formula	symmetry	case	theory	result
cubic Ir	Fm-3m	atomic hydrogen adsorbed on the (111) surface, unreconstructed (332) vicinal face with 12.5 Å terraces, close-packed B ledges (triangular microfacets) decorated with one hydrogen atom per 8.1 Å, each attached to 2 Ir of the ledge's top edge	PBEsol	height h above the ideal (unrelaxed) step edge 0.93 Å; signed horizontal distance from the ideal, unrelaxed step edge (downhill positive) 0.35 Å; shortest hydrogen-iridium distance 1.78 Å
cubic Cu	Fm-3m	Pb impurity on the (111) surface, unreconstructed vicinal (557), A-type steps, 12.4 Å terraces, Pb substituting for a step-edge Cu atom, one per 7.6 Å of step length	PBEsol	height h above the ideal (unrelaxed) step edge 0.43 Å; signed horizontal distance from the ideal, unrelaxed step edge (downhill positive) 0.22 Å; shortest lead-copper distance 2.65 Å
hexagonal Ru	P63/mmc	atomic boron adsorbed on the (0001) surface, unreconstructed, with the A step (close-packed, with a square microfacet), on the vicinal (01-19) surface with terraces 10.5 Å wide on average, between A and B steps in turn, one B per 8.1 Å of step, with B at the step, in an hcp hollow, bonded to 1 Ru of the terrace and 2 Ru of the step's edge	PBEsol	height h above the ideal (unrelaxed) step edge 1.02 Å; signed horizontal distance from the ideal, unrelaxed step edge (downhill positive) -0.72 Å; shortest boron-ruthenium distance 2.00 Å